Q: What does r2SCAN on HSE06 geometries give for a Mn<sub>Si</sub> center in Si (elemental silicon) (charge -2, spin 5/2, about Td symmetry, nucleus: Si with 4 Si at 2.34 to 2.36 Å, 5.96 Å from the atom with the most spin, mean of 12 alike)?
A: The net spin on the atom (in its Voronoi cell) is 0.013 electrons.

Task: estimate the HSE06 hybrid DFT result for a nearest-neighbor Al<sub>Si</sub>–C<sub>i</sub> pair in 4H-carborundum (#186) (4H polytype, charge 0, spin 1/2, on the quasi-cubic site of Si, about Cs symmetry, nucleus: Si with 4 C at 1.85 to 1.90 Å, 4.54 Å from the atom with the most spin, mean of 2 alike).
Answer: net spin on the atom (in its Voronoi cell) 0.005 electrons, net s spin on the atom (in its PAW sphere) 0.002 electrons and net p spin on the atom (in its PAW sphere) 0.003 electrons

Task: estimate the r2SCAN on HSE06 geometries result for a nearest-neighbor C<sub>Si</sub>–V<sub>N</sub> pair in β-trisilicon tetranitride (#176) (charge -2, spin 1/2, on the N site with 3 Si at a mean 1.74 Å, about C1 symmetry, nucleus: Si with 3 N at 1.80 to 2.03 Å and 1 C at 1.97 Å, 1.97 Å from the atom with the most spin).
Answer: net spin on the atom (in its Voronoi cell) 0.018 electrons

Q: What does PBEsol on HSE06 geometries give for C on N's site next to a vacancy of N in Si2N2O (Cmc21) (charge +3, spin 1/2, about C1 symmetry, nucleus: Si with 1 O at 1.56 Å, 1 N at 1.64 Å and 1 C at 1.75 Å, 1.75 Å from the atom with the most spin)?
A: The net spin on the atom (in its Voronoi cell) is 0.018 electrons.

Task: estimate the PBEsol on HSE06 geometries result for Sn on Hf's site next to a vacancy of O in monoclinic HfO2 (P21/c) (charge -1, spin 1/2, on the O site with 3 Hf at a mean 2.08 Å, about C1 symmetry, nucleus: Hf with 6 O at 2.03 to 2.24 Å, 3.0 Å from the atom with the most spin).
Answer: net spin on the atom (in its Voronoi cell) 0.123 electrons

Q: What does HSE06 hybrid DFT give for a nearest-neighbor B<sub>Si</sub>–C<sub>Si</sub> pair in low quartz (silicon dioxide) (charge 0, spin 1/2, about C1 symmetry, nucleus: Si with 4 O at 1.60 to 1.66 Å, 1.66 Å from the atom with the most spin)?
A: The net spin on the atom (in its Voronoi cell) is 0.001 electrons, the net s spin on the atom (in its PAW sphere) is -0.004 electrons, the net p spin on the atom (in its PAW sphere) is -0.008 electrons and the net d spin on the atom (in its PAW sphere) is 0.005 electrons.

Q: What does HSE06 hybrid DFT give for F on O's site next to interstitial H in HfZrO4 (Pc) (polar orthorhombic phase, Hf and Zr in alternate (001) planes, charge +1, spin 1/2, on the O site with 1 Hf and 2 Zr at a mean 2.11 Å, about C1 symmetry, nucleus: Hf with 7 O at 2.04 to 2.27 Å, 3.22 Å from the atom with the most spin) (remark: this charge is never the stable one)?
A: The net spin on the atom (in its Voronoi cell) is 0.089 electrons, the net p spin on the atom (in its PAW sphere) is 0.002 electrons and the net d spin on the atom (in its PAW sphere) is 0.070 electrons.